Task: estimate the LDA on r2SCAN+rVV10 geometries result for a free-standing (011) film of 8 cation layers cut from polar orthorhombic (Pca21) ZrO2 (polar axis c, 1×2 cell, with 3 × (OH⁻ added on the positive face and H⁺ added on the negative face) per 76 Å² cell) (remark: not checked against measurements; it may have no barrier to the lower form; sensitive to the arrangement of H; only metastable).
Answer: E_vac(P+ face) − E_vac(P− face) -0.08 eV

Task: estimate the r2SCAN on r2SCAN+rVV10 geometries result for a polar o-phase (Pca21) Hf0.5Zr0.5O2 (101) film with 8 layers of metal ions and vacuum on both sides (c as the polar axis, Hf layers alternating with Zr layers, 37 Å² surface cell with 3 H2O added to each side and 1 H⁺ removed from the positive side and placed on the negative side) (remark: not checked against measurements; some molecules are loosely bound and turn easily; sensitive to the arrangement of H).
Answer: E_vac(P+ face) − E_vac(P− face) -0.42 eV

Q: What does HSE06 on r2SCAN+rVV10 geometries give for a polar o-phase (Pca21) HfO2 (001) film with 6 layers of metal ions and vacuum on both sides (polar direction [001], N substituting for lattice O (positive face) and adsorbed H⁺ (negative face), each at 1 per 26 Å² cell) (remark: not checked against measurements; sensitive to the arrangement of H)?
A: The E_vac(P+ face) − E_vac(P− face) is 0.64 eV.

Q: What does r2SCAN+rVV10 give for an unsupported w-ZnO(0001) film (P6_3mc, 2 cation layers) (2×2 surface unit cell (36 Å²) with 2 each of OH⁻ and H⁺ adsorbed on the positive and negative sides, respectively) (remark: not checked against measurements; sensitive to the arrangement of H)?
A: The E_vac(P+ face) − E_vac(P− face) is -0.98 eV.

Q: What does LDA on r2SCAN+rVV10 geometries give for a free-standing (0001) film of 6 cation layers cut from wurtzite (P63mc) AlN (2×2 cell, with 2 × (Cl⁻ added on the positive face and H⁺ added on the negative face) per 33 Å² cell) (remark: not checked against measurements; sensitive to the arrangement of H)?
A: The E_vac(P+ face) − E_vac(P− face) is -0.88 eV.